Simulation summary

DFT (r2SCAN) gives SrZnMoF₇ in P2₁/c, #14 an incompressibility of 42 GPa.
DFT (r2SCAN) gives Zr₃WN₆ in Iba2, #45 an incompressibility of 155 GPa.
r2SCAN+rVV10 gives Sr₂GaGeP in P2₁/m, #11 an incompressibility of 40 GPa.
DFT (r2SCAN) predicts that Sr₂ZrNb₄O₉ in P4/mmm, #123 has an incompressibility of 191 GPa.
r2SCAN+rVV10 predicts that CdI2-type germanium ditelluride has an incompressibility of 27 GPa.
r2SCAN+U predicts that CaLaMnNbO₆ in Pc, #7 has an incompressibility of 150 GPa.
DFT (r2SCAN) gives Th2Zn17-type Sm2Fe15Al2 in R-3m an incompressibility of 120 GPa.
DFT (r2SCAN) gives LiCuIn₂Te₄ in I4̄, #82 an incompressibility of 36 GPa.
r2SCAN+U gives SrCuZnF₇ in P2₁/c, #14 an incompressibility of 66 GPa.
DFT (r2SCAN) predicts that Sc₃AlN₂ in Cmcm, #63 has an incompressibility of 137 GPa.
r2SCAN+rVV10 predicts that BaY₂Te₄ in Pnma, #62 has an incompressibility of 44 GPa.
DFT (r2SCAN) gives ScNi₃Si₂ in C2/m, #12 an incompressibility of 168 GPa.